r²SCAN+rVV10 run on Ba2BSe4 (P21/m) finished: average Bader volume of Ba = 26.6 Å^3, average Bader volume of B = 7.4 Å^3, average Bader volume of Se = 32.8 Å^3
r²SCAN+U run on Ni3Cr2TiP6O24 (R3) finished: average Bader volume of Ni = 8.3 Å^3, average Bader volume of Cr = 8.5 Å^3, average Bader volume of Ti = 6.8 Å^3, average Bader volume of P = 2.8 Å^3, average Bader volume of O = 14.5 Å^3
r2SCAN meta-GGA run on Ga4IrRhSr2 (Amm2) finished: average Bader volume of Sr = 19.7 Å^3, average Bader volume of Rh = 23.4 Å^3, average Bader volume of Ir = 26.3 Å^3, average Bader volume of Ga = 20.5 Å^3
r2SCAN meta-GGA run on NiVSi (Pnma) finished: average Bader volume of V = 10.2 Å^3, average Bader volume of Ni = 12.7 Å^3, average Bader volume of Si = 13.6 Å^3
r²SCAN+U+rVV10 run on MnNa2RbI6 (P1) finished: average Bader volume of Rb = 30.5 Å^3, average Bader volume of Na = 10.5 Å^3, average Bader volume of Mn = 14.3 Å^3, average Bader volume of I = 53.1 Å^3
r²SCAN+U run on VCdTlF6 (Imma) finished: average Bader volume of Tl = 30.6 Å^3, average Bader volume of Cd = 14.4 Å^3, average Bader volume of V = 7.8 Å^3, average Bader volume of F = 14.3 Å^3
r²SCAN+rVV10 run on C11H10BrF3N2O3S (P-1) finished: average Bader volume of F = 15.7 Å^3
r2SCAN meta-GGA run on AlPd5Nb (P4/mmm) finished: average Bader volume of Nb = 12.9 Å^3, average Bader volume of Pd = 18.1 Å^3, average Bader volume of Al = 5.6 Å^3
r2SCAN meta-GGA run on V12Zr2P7 (P-6) finished: average Bader volume of Zr = 13.7 Å^3, average Bader volume of V = 10.7 Å^3, average Bader volume of P = 18.0 Å^3
r²SCAN+rVV10 run on BaSr2SnCl8 (Pmmm) finished: average Bader volume of Ba = 25.7 Å^3, average Bader volume of Sr = 18.8 Å^3, average Bader volume of Sn = 22.2 Å^3, average Bader volume of Cl = 31.3 Å^3
r2SCAN meta-GGA run on Ce2N2S (P-3m1) finished: average Bader volume of Ce = 17.2 Å^3, average Bader volume of N = 14.3 Å^3, average Bader volume of S = 25.8 Å^3
r2SCAN meta-GGA run on Sn2CuPtLa (P4/nmm) finished: average Bader volume of La = 23.2 Å^3, average Bader volume of Pt = 26.4 Å^3, average Bader volume of Cu = 17.2 Å^3, average Bader volume of Sn = 22.0 Å^3
r2SCAN meta-GGA run on Zr6SnSb (Amm2) finished: average Bader volume of Zr = 19.5 Å^3, average Bader volume of Sn = 30.0 Å^3, average Bader volume of Sb = 30.7 Å^3
r²SCAN+U run on PuLiNaCl5 (C2/c) finished: average Bader volume of Na = 10.8 Å^3, average Bader volume of Li = 3.6 Å^3, average Bader volume of Pu = 20.6 Å^3, average Bader volume of Cl = 36.5 Å^3
r2SCAN meta-GGA run on SnMgTb (I4/mmm) finished: average Bader volume of Tb = 20.6 Å^3, average Bader volume of Mg = 11.0 Å^3, average Bader volume of Sn = 45.3 Å^3
r2SCAN meta-GGA run on AuY4Ge8 (Pmm2) finished: average Bader volume of Y = 15.8 Å^3, average Bader volume of Au = 24.0 Å^3, average Bader volume of Ge = 23.4 Å^3
r²SCAN+rVV10 run on ordered PtTe1.5S0.5 (C2/m) finished: average Bader volume of Pt = 19.4 Å^3, average Bader volume of Te = 30.6 Å^3, average Bader volume of S = 25.8 Å^3
r2SCAN meta-GGA run on CaBaGe (P4/nmm) finished: average Bader volume of Ba = 33.8 Å^3, average Bader volume of Ca = 16.1 Å^3, average Bader volume of Ge = 52.2 Å^3
r2SCAN meta-GGA run on Ga2AgPtCa (P4/nmm) finished: average Bader volume of Ca = 14.2 Å^3, average Bader volume of Pt = 27.7 Å^3, average Bader volume of Ag = 22.6 Å^3, average Bader volume of Ga = 16.8 Å^3
r2SCAN meta-GGA run on MnNiP2 (Pmn21) finished: average Bader volume of Mn = 9.3 Å^3, average Bader volume of Ni = 9.9 Å^3, average Bader volume of P = 14.9 Å^3
r²SCAN+rVV10 run on Bi2Pd2Sr (P21/m) finished: average Bader volume of Sr = 20.5 Å^3, average Bader volume of Pd = 23.6 Å^3, average Bader volume of Bi = 28.9 Å^3
r2SCAN meta-GGA run on SrBiNbO6 (P-31c) finished: average Bader volume of Sr = 18.2 Å^3, average Bader volume of Bi = 12.8 Å^3, average Bader volume of Nb = 9.1 Å^3, average Bader volume of O = 16.3 Å^3
r²SCAN+U run on CeNiNpO6 (P-31c) finished: average Bader volume of Ce = 16.1 Å^3, average Bader volume of Ni = 8.7 Å^3, average Bader volume of Np = 13.7 Å^3, average Bader volume of O = 13.7 Å^3
r2SCAN meta-GGA run on Mg2MnN3 (Cmc21) finished: average Bader volume of Mg = 5.2 Å^3, average Bader volume of Mn = 8.1 Å^3, average Bader volume of N = 17.2 Å^3